Computed values

r2SCAN gives a Zn atom (bonded to 4 O; 2.47 Å from the defect) at an O vacancy holding one H (charge -1; as H on metal; the missing O was bonded to 1 In and 2 Zn; nearest metals Zn at 1.2 Å, In at 1.9 Å, Zn at 2.1 Å, Ga at 3.1 Å and Zn at 3.7 Å) in low-density amorphous InGaZnO4 (5.53 g/cm³) (remark: not checked against measurements; a learned potential made the glass; metals trap two of the electrons, and in HSE06 such forms are almost never as stable as charge +1; includes a lasting rearrangement of the glass; without the cell's charged background, about 0.2 eV higher per unit of positive charge; with the core hole its sign may differ) an initial-state Zn 1s core-level binding energy shift relative to the Zn average in the defect-free film of 0.40 eV and an initial-state ΔBE(Zn 1s) vs. the same atom without the defect of 0.13 eV.
r2SCAN predicts that a Zn atom (bonded to 4 O; to 5 O without the defect; 4.00 Å from the defect) at an O vacancy (charge +2; the missing O was bonded to 2 In, 1 Ga and 1 Zn; nearest metals Zn at 2.2 Å, Ga at 2.4 Å, In at 2.4 Å, In at 2.6 Å and Zn at 3.5 Å) in a-In–Ga–Zn–O with cation ratio In:Ga:Zn = 2:1:1 (remark: not checked against measurements; a learned potential made the glass; without the cell's charged background, about 0.2 eV higher per unit of positive charge; with the core hole its sign may differ) has an initial-state Zn 1s core-level binding energy shift relative to the Zn average in the defect-free film of 0.41 eV and an initial-state ΔBE(Zn 1s) vs. the same atom without the defect of 0.43 eV.
r2SCAN predicts that a Zn atom (bonded to 4 O; 2.66 Å from the defect) at interstitial H (charge -1; as a hydroxyl; nearest metals In at 2.5 Å, Zn at 2.7 Å, Zn at 2.7 Å, Zn at 2.7 Å and Zn at 2.7 Å) in a-In–Ga–Zn–O with cation ratio In:Ga:Zn = 1:1:4 (remark: not checked against measurements; a learned potential made the glass; metals trap two of the electrons, and in HSE06 such forms are almost never as stable as charge +1; includes a lasting rearrangement of the glass; without the cell's charged background, about 0.2 eV higher per unit of positive charge; with the core hole its sign may differ) has an initial-state Zn 1s core-level binding energy shift relative to the Zn average in the defect-free film of -0.09 eV and an initial-state ΔBE(Zn 1s) vs. the same atom without the defect of -0.40 eV.
r2SCAN gives a Zn atom (bonded to 4 O; 3.87 Å from the defect) at interstitial H (charge -1; as a hydroxyl; nearest metals Zn at 2.4 Å, Zn at 2.4 Å, Zn at 2.4 Å, Ga at 2.9 Å and Zn at 2.9 Å) in amorphous Ga-Zn oxide (Ga:Zn = 1:5) (remark: not checked against measurements; a learned potential made the glass; metals trap two of the electrons, and in HSE06 such forms are almost never as stable as charge +1; without the cell's charged background, about 0.2 eV higher per unit of positive charge; with the core hole its sign may differ) an initial-state Zn 1s core-level binding energy shift relative to the Zn average in the defect-free film of 0.69 eV and an initial-state ΔBE(Zn 1s) vs. the same atom without the defect of 0.09 eV.
r2SCAN predicts that a Zn atom (bonded to 4 O and 1 H; to 4 O without the defect; 1.86 Å from the defect) at an O vacancy holding two H (charge +2; as one H on metal and a hydroxyl; the missing O was bonded to 2 In and 1 Zn; nearest metals Zn at 1.9 Å, In at 2.0 Å, In at 2.3 Å, In at 3.2 Å and In at 3.4 Å) in amorphous oxide of In and Zn in the atomic ratio 1:1 (remark: not checked against measurements; a learned potential made the glass; without the cell's charged background, about 0.2 eV higher per unit of positive charge; with the core hole its sign may differ) has an initial-state Zn 1s core-level binding energy shift relative to the Zn average in the defect-free film of 0.69 eV and an initial-state ΔBE(Zn 1s) vs. the same atom without the defect of 0.60 eV.
r2SCAN gives a Zn atom (bonded to 4 O; 3.69 Å from the defect) at interstitial H (charge -1; as a hydroxyl; nearest metals In at 2.3 Å, Zn at 2.4 Å, Zn at 2.6 Å, In at 2.7 Å and Zn at 2.7 Å) in amorphous oxide of In and Zn in the atomic ratio 1:3 (remark: not checked against measurements; a learned potential made the glass; it may ionize in a larger cell; metals trap two of the electrons, and in HSE06 such forms are almost never as stable as charge +1; without the cell's charged background, about 0.2 eV higher per unit of positive charge; with the core hole its sign may differ) an initial-state Zn 1s core-level binding energy shift relative to the Zn average in the defect-free film of 0.23 eV and an initial-state ΔBE(Zn 1s) vs. the same atom without the defect of 0.18 eV.
r2SCAN gives a Zn atom (bonded to 4 O; 3.16 Å from the defect) at an O vacancy holding one H (charge -1; as H on metal; the missing O was bonded to 2 In and 2 Zn; nearest metals Zn at 2.0 Å, Zn at 2.1 Å, In at 2.1 Å, In at 2.3 Å and In at 3.7 Å) in a-In–Ga–Zn–O with cation ratio In:Ga:Zn = 5:1:6 (remark: not checked against measurements; a learned potential made the glass; metals trap two of the electrons, and in HSE06 such forms are almost never as stable as charge +1; includes a lasting rearrangement of the glass; without the cell's charged background, about 0.2 eV higher per unit of positive charge; with the core hole its sign may differ) an initial-state Zn 1s core-level binding energy shift relative to the Zn average in the defect-free film of 0.38 eV and an initial-state ΔBE(Zn 1s) vs. the same atom without the defect of 0.04 eV.
r2SCAN gives a Zn atom (bonded to 4 O; 3.46 Å from the defect) at an O vacancy (charge 0; the missing O was bonded to 1 Ga and 3 Zn; nearest metals Zn at 1.5 Å, Ga at 1.7 Å, Zn at 2.0 Å, Zn at 3.1 Å and Zn at 3.2 Å) in amorphous oxide of Ga and Zn in the atomic ratio 1:2 (remark: not checked against measurements; a learned potential made the glass; with the core hole its sign may differ) an initial-state Zn 1s core-level binding energy shift relative to the Zn average in the defect-free film of -0.46 eV and an initial-state ΔBE(Zn 1s) vs. the same atom without the defect of -0.32 eV.
r2SCAN predicts that a Zn atom (bonded to 5 O; to 4 O without the defect; 2.46 Å from the defect) at interstitial H (charge -1; as a hydroxyl; nearest metals Ga at 2.3 Å, Zn at 2.5 Å, Zn at 2.5 Å, Zn at 2.5 Å and Ga at 2.6 Å) in amorphous In-Ga-Zn oxide (In:Ga:Zn = 4:2:3) (remark: not checked against measurements; a learned potential made the glass; it may ionize in a larger cell; metals trap two of the electrons, and in HSE06 such forms are almost never as stable as charge +1; without the cell's charged background, about 0.2 eV higher per unit of positive charge; with the core hole its sign may differ) has an initial-state Zn 1s core-level binding energy shift relative to the Zn average in the defect-free film of 0.00 eV and an initial-state ΔBE(Zn 1s) vs. the same atom without the defect of -0.32 eV.
r2SCAN predicts that a Zn atom (neighbours O at 1.94, 1.97, 2.00 and 2.00 Å; nearest metal Ga at 3.05 Å; 2.59 Å from the defect) at interstitial H (charge +1; as a hydroxyl; nearest metals Zn at 2.4 Å, In at 2.4 Å, Zn at 2.6 Å, Ga at 2.7 Å and Zn at 2.9 Å) in amorphous In-Ga-Zn oxide (In:Ga:Zn = 2:2:1) (remark: not checked against measurements; a learned potential made the glass; without the cell's charged background, about 0.2 eV higher per unit of positive charge; with the core hole its sign may differ) has an initial-state Zn 1s core-level binding energy shift relative to the Zn average in the defect-free film of 0.25 eV and an initial-state ΔBE(Zn 1s) vs. the same atom without the defect of 0.32 eV.
r2SCAN gives a Zn atom (bonded to 4 O; 2.64 Å from the defect) at interstitial H (charge +1; as a hydroxyl; nearest metals Ga at 2.4 Å, In at 2.6 Å, Zn at 2.6 Å, Ga at 2.8 Å and In at 3.1 Å) in amorphous In-Ga-Zn oxide (In:Ga:Zn = 3:2:1) (remark: not checked against measurements; a learned potential made the glass; without the cell's charged background, about 0.2 eV higher per unit of positive charge; with the core hole its sign may differ) an initial-state Zn 1s core-level binding energy shift relative to the Zn average in the defect-free film of -0.17 eV and an initial-state ΔBE(Zn 1s) vs. the same atom without the defect of 0.13 eV.
r2SCAN gives a Zn atom (bonded to 5 O; 3.73 Å from the defect) at an O vacancy holding two H (charge 0; as two H on metals; the missing O was bonded to 1 In, 1 Ga and 2 Zn; nearest metals Ga at 1.8 Å, Zn at 1.8 Å, Zn at 2.5 Å, In at 2.9 Å and Zn at 3.5 Å) in a-In–Ga–Zn–O with cation ratio In:Ga:Zn = 1:3:6 (remark: not checked against measurements; a learned potential made the glass; includes a lasting rearrangement of the glass; with the core hole its sign may differ) an initial-state Zn 1s core-level binding energy shift relative to the Zn average in the defect-free film of 0.05 eV and an initial-state ΔBE(Zn 1s) vs. the same atom without the defect of 0.14 eV.
r2SCAN predicts that a Zn atom (neighbours O at 1.88, 1.97, 1.98 and 2.17 Å; nearest metal In at 2.90 Å; 3.97 Å from the defect) at interstitial H (charge +1; as a hydroxyl; nearest metals In at 2.5 Å, In at 2.5 Å, In at 3.0 Å, In at 3.0 Å and In at 3.0 Å) in a-In–Ga–Zn–O with cation ratio In:Ga:Zn = 5:1:3 (remark: not checked against measurements; a learned potential made the glass; without the cell's charged background, about 0.2 eV higher per unit of positive charge; with the core hole its sign may differ) has an initial-state Zn 1s core-level binding energy shift relative to the Zn average in the defect-free film of 0.42 eV and an initial-state ΔBE(Zn 1s) vs. the same atom without the defect of 0.63 eV.
r2SCAN gives a Zn atom (with a share of the trapped electrons; neighbours O at 1.98, 2.00 and 2.09 Å; nearest metal In at 2.58 Å; 1.82 Å from the defect) at an O vacancy (charge 0; the missing O was bonded to 3 In and 1 Zn; nearest metals In at 1.7 Å, Zn at 1.8 Å, In at 2.2 Å, In at 3.0 Å and In at 3.3 Å) in amorphous oxide of In and Zn in the atomic ratio 2:1 (remark: not checked against measurements; a learned potential made the glass; it may ionize in a larger cell; with the core hole its sign may differ) an initial-state Zn 1s core-level binding energy shift relative to the Zn average in the defect-free film of 0.92 eV and an initial-state ΔBE(Zn 1s) vs. the same atom without the defect of 0.75 eV.
r2SCAN gives a Zn atom (bonded to 4 O; to 5 O without the defect; 3.78 Å from the defect) at interstitial H (charge -1; as a hydroxyl; nearest metals Zn at 2.5 Å, In at 2.7 Å, Ga at 2.7 Å, Ga at 2.9 Å and Ga at 3.0 Å) in a-In–Ga–Zn–O with cation ratio In:Ga:Zn = 2:1:2 (remark: not checked against measurements; a learned potential made the glass; it may ionize in a larger cell; metals trap two of the electrons, and in HSE06 such forms are almost never as stable as charge +1; includes a lasting rearrangement of the glass; without the cell's charged background, about 0.2 eV higher per unit of positive charge; with the core hole its sign may differ) an initial-state Zn 1s core-level binding energy shift relative to the Zn average in the defect-free film of -0.21 eV and an initial-state ΔBE(Zn 1s) vs. the same atom without the defect of -0.08 eV.
r2SCAN predicts that a Zn atom (bonded to 4 O; 3.81 Å from the defect) at an O vacancy holding one H (charge +1; as H on metal; the missing O was bonded to 1 In, 2 Ga and 1 Zn; nearest metals Ga at 1.8 Å, Zn at 2.0 Å, Ga at 2.3 Å, In at 2.6 Å and In at 3.3 Å) in a-In–Ga–Zn–O with cation ratio In:Ga:Zn = 2:1:3 (remark: not checked against measurements; a learned potential made the glass; without the cell's charged background, about 0.2 eV higher per unit of positive charge; with the core hole its sign may differ) has an initial-state Zn 1s core-level binding energy shift relative to the Zn average in the defect-free film of -0.21 eV and an initial-state ΔBE(Zn 1s) vs. the same atom without the defect of -0.02 eV.
r2SCAN predicts that a Zn atom (bonded to 5 O; 3.50 Å from the defect) at an O vacancy holding one H (charge -1; as H on metal; the missing O was bonded to 2 In and 1 Ga; nearest metals In at 2.0 Å, In at 2.3 Å, Ga at 2.4 Å, Ga at 3.0 Å and Zn at 3.5 Å) in amorphous In-Ga-Zn oxide (In:Ga:Zn = 3:1:2) (remark: not checked against measurements; a learned potential made the glass; metals trap two of the electrons, and in HSE06 such forms are almost never as stable as charge +1; without the cell's charged background, about 0.2 eV higher per unit of positive charge; with the core hole its sign may differ) has an initial-state Zn 1s core-level binding energy shift relative to the Zn average in the defect-free film of -0.13 eV and an initial-state ΔBE(Zn 1s) vs. the same atom without the defect of -0.02 eV.